Computed values

Ti5CuAl4 [P4/mmm] | PET-OMat-S (machine-learned potential) | bulk modulus K 111 GPa
BiInS3 [R-3] | PBEsol | bulk modulus K 72 GPa
rhombohedral Ta2CoAl3 [R-3m] | SevenNet-l3i5 (machine-learned potential) | bulk modulus K 169 GPa
Be2Zn3S4Te [R3m] | PET-OMAD-S (machine-learned potential) | bulk modulus K 74 GPa
tetragonal ordered Hf0.5Zr0.5TiAs [I4mm] | MACE-MPA-0 (machine-learned potential) | bulk modulus K 160 GPa
hexagonal ZrCuIn [P63mc] | SevenNet-l3i5 (machine-learned potential) (remark: doubtful: it relaxed to a cell whose proportions differ from the given one's by over 8%) | bulk modulus K 101 GPa
rhombohedral TlBiF4 [R-3m] | PBEsol | bulk modulus K 52 GPa
orthorhombic B4P2AsSb [Amm2] | PBEsol | bulk modulus K 141 GPa
rhombohedral ordered In0.6Al0.4P0.4Sb0.6 [R3m] | PET-OMAD-S (machine-learned potential) | bulk modulus K 52 GPa
NiAu2 [I4/mmm] | BEEF-vdW | bulk modulus K 129 GPa
BaSr2Zn3O6 [C2] | HSE06 | bulk modulus K 96 GPa
pyrite-type MgO2 | LDA | bulk modulus K 153 GPa